First-principles data

When V_Cu in La₃CuSiS₇ in P6₃, No. 173 is calculated with r2SCAN with HSE06 band edges (remark: further charges may be stable), the unpaired-electron count n_unp at a net charge of +1 is 0.00, the unpaired-electron count n_unp at a net charge of 0 is 1 and the unpaired-electron count n_unp at a net charge of -1 is 0.00.

We ran DFT-r2SCAN on a single zinc impurity atom in orthorhombic PtSi in Pnma, No. 62 (remark: it replaces Si) and found that its enthalpy of solution at saturation is -0.51 eV and its ΔV is -0.8 Å³ per solute atom.

When a (11-1)-oriented surface of CuC₂NH₂Br in P-1, No. 2 (Cu termination above NH) is calculated with r2SCAN+rVV10, the shift of the outer Cu atoms toward the vacuum, relative to the slab midplane is -0.70 angstrom.

We ran CCSD(T) embedded in RPA+ on N migration by the interstitial mechanism in Y3Al5O12 (garnet, charge +3) (remark: In earlier runs, with structures that HSE06 relaxed itself, its barrier was 1.31 eV, so r2SCAN's may not suit this or the later methods; this method missed its lab check) and found that its 3D migration barrier is 0.99 eV.